Computed values

Calculations on tetragonal silver tetraiodomercurate with r2SCAN+D4 yield a theoretical density of 5.92 g/cc and an energy relative to competing phases of -1 meV atom⁻¹. Measurements on Ag2HgI4 (I-4) find a density of 6.1 g/cm³ (298 K).